(101) surface of α-cristobalite SiO₂ with 4.9 OCH₃ groups per nm², band of the Si-O stretch of O bonded to C and Si (mixed with the O-C stretch of CH3 bonded to O; motion of the slab's own bonds; 8 modes per cell), slab model with a cell area of 1.6 nm²
functional: PBEsol
remark: not checked against measurements; less sure, as it couples to atoms that were held; rough, from few k-points
in-plane infrared intensity Ix + Iy per cell: 440 km/mol